Simulation summary

We ran DFT (r2SCAN) on rhombohedral zirconium tin carbide (Zr5Sn2C3) (R-3m) and found that its total magnetic moment per atom is 0.00 Bohr magnetons per atom.
When Cs2HgTe (Fm-3m) is calculated with r2SCAN+rVV10, the total magnetic moment per atom is 0.00 Bohr magnetons per atom.
We ran r2SCAN+rVV10 on cubic potassium hexahydridosilicate and found that its total magnetic moment per atom is 0.00 Bohr magnetons per atom.
We ran r2SCAN+rVV10 on trigonal lithium hydride (Li5H4) (P-3m1) and found that its total magnetic moment per atom is 0.00 Bohr magnetons per atom.
We ran r2SCAN+rVV10 on luzonite-type Ga3AlAs4 and found that its total magnetic moment per atom is 0.00 Bohr magnetons per atom.
We ran hybrid DFT (HSE06) on Ag2GeS3 (Cmc21) and found that its total magnetic moment per atom is 0.00 Bohr magnetons per atom.
When monoclinic Sr3Ge2O7 (P21/c) is calculated with r2SCANh, the total magnetic moment per atom is 0.00 Bohr magnetons per atom.
We ran r2SCAN+rVV10 on orthorhombic lanthanum indium telluride (La3InTe6) (Pnnm) and found that its total magnetic moment per atom is 0.00 Bohr magnetons per atom.
We ran r2SCAN+rVV10 on tetragonal mercury indium telluride (HgIn4Te3) (I-42m) and found that its total magnetic moment per atom is 0.00 Bohr magnetons per atom.
When orthorhombic titanium tin oxide (Ti2SnO6) (Pbcn) is calculated with DFT (r2SCAN), the total magnetic moment per atom is 0.00 Bohr magnetons per atom.
When orthorhombic NaGaTeSe (I212121) is calculated with r2SCAN+rVV10, the total magnetic moment per atom is 0.00 Bohr magnetons per atom.
When orthorhombic copper germanium sulphide (Cmc21) is calculated with hybrid DFT (HSE06), the total magnetic moment per atom is 0.00 Bohr magnetons per atom.